Computed values

Compound & Space group & Theory & Result \\
\hline
Pd$_7$InAs$_2$Te$_2$ & I4/mmm & r2SCAN meta-GGA & states at Fermi level with spin-orbit coupling 0.27 per eV per atom \\
V$_4$ZnSnC$_2$ & P$\bar{6}$m2 & r2SCAN meta-GGA & states at Fermi level with spin-orbit coupling 0.41 per eV per atom \\
SrLa$_2$SnN & P4/mmm & r2SCAN+rVV10 & states at Fermi level with spin-orbit coupling 0.44 per eV per atom \\
Y$_2$Ir$_5$Zn$_5$ & Pmmm & r2SCAN meta-GGA & states at Fermi level with spin-orbit coupling 0.59 per eV per atom; cohesive energy with spin-orbit coupling 4.46 eV/atom \\
Ta$_5$VMo$_6$ & Immm & r2SCAN meta-GGA & states at Fermi level with spin-orbit coupling 0.60 per eV per atom \\
Mn$_3$Pt$_{12}$Al & P4/mmm & r2SCAN meta-GGA & states at Fermi level with spin-orbit coupling 0.75 per eV per atom; cohesive energy with spin-orbit coupling 5.23 eV/atom \\
La$_2$Ni$_4$PtAs$_3$ & P$\bar{4}$m2 & r2SCAN meta-GGA & states at Fermi level with spin-orbit coupling 0.72 per eV per atom \\
Ti$_6$IrP$_2$ & P$\bar{6}$2m & r2SCAN meta-GGA & states at Fermi level with spin-orbit coupling 0.76 per eV per atom; cohesive energy with spin-orbit coupling 5.51 eV/atom \\